DFT results

At the PBE+D3 level, the (010) face of monoclinic ordered AlP<sub>0.5</sub>As<sub>0.5</sub> (Cm) (7.9 Å thin film) shows a theoretical direct band gap of 1.502 eV.
According to DFT-HSE06, the (110) face of rock-salt barium monotelluride (9.8 Å thin film) has a theoretical direct band gap of 2.469 eV.
At the DFT-HSE06 level, rock-salt cadmium monosulfide shows a theoretical direct band gap of 3.034 eV. As measured, CdS (P63mc) has a band gap of 2.42 eV (bulk).
At the HSE06@PBE level, the (010) surface of wolframite InTaO4 (P2/c) (17.4 Å film) shows a theoretical direct band gap of 4.901 eV.